Calculated properties

Q: What does optB86b-vdW give for Pm2SnI2 (R-3m)?
A: The mean atomic volume is 36 A^3/atom.

When MgTiO3 (R-3) is measured, the formation enthalpy is -1576.2 kJ/mol.
Q: What does r2SCAN+rVV10 give for ilmenite-type MgTiO₃?
A: The E_form is -3.3 eV per atom.

Q: What does r2SCAN+D4 give for GaAlS₃ (R3̄m)?
A: The mean atomic volume is 20 A^3/atom.

Task: estimate the r2SCAN+rVV10 result for Zn₂TeCl₂ (I4̄m2).
Answer: total magnetic moment per atom 0.0 Bohr magnetons per atom